First-principles data

[r2SCAN] CoIrMo6 in Pm-3, cubic, +1.5% biaxial strain in the (111) plane: net spin moment = 0.4 Bohr magnetons per atom
[r2SCAN+rVV10] potassium tetrafluoromanganate(II) (K2MnF4) in I4/mmm, tetragonal: net spin moment = 0.0 Bohr magnetons per atom
[PBEsol] Co7IrSi4 in Pmm2, orthorhombic: net spin moment = 0.1 Bohr magnetons per atom
[r2SCAN+rVV10] InCuNiSn in F-43m, on the lattice of AuCuNiSn: net spin moment = 0.0 Bohr magnetons per atom
[AM05] NbO4Ru in Cmmm, orthorhombic, +1.5% shear strain between [001] and [010]: net spin moment = 0.1 Bohr magnetons per atom
[r2SCAN+D3(BJ)] NaCl-type gadolinium mononitride, +1% biaxial strain in the (110) plane: net spin moment = 3.5 Bohr magnetons per atom [measured: unstrained GdN (Fm-3m): saturation moment per atom 3.3 μB (0 K)]
[HSE06] FePS3 in C2/m, +2.4% biaxial strain in the (001) plane, other dimensions held (remark: not the ground state): net spin moment = 0.0 Bohr magnetons per atom
[vdW-DF] MnFePd in Cm: net spin moment = 0.0 Bohr magnetons per atom
[r2SCAN] CoF6LiNa2 in P21/c, monoclinic: net spin moment = 0.0 Bohr magnetons per atom
[r2SCAN] Bi2RuFeO6 in R3: net spin moment = 0.5 Bohr magnetons per atom
[r2SCAN] O4TiV in Pmmm, orthorhombic, -0.5% biaxial strain in the (001) plane: net spin moment = 0.2 Bohr magnetons per atom
[PBEsol] Ba2O6TiV in P4/mmm, tetragonal, +2% uniaxial strain along [001]: net spin moment = 0.1 Bohr magnetons per atom